Calculated properties

Crystal  System  Theory  Remark  Stable charge state for EF from EV to EC in GaAs [e]
As dangling bond (backed by two Ga) with S in place of the As near the interface of Al2O3 on As-terminated GaAs(001)  0.7 Å into the GaAs from interface 1, the upper As-terminated (001) face of GaAs against Al2O3  r2SCAN  one site in one model; shallow levels aren't counted  0.00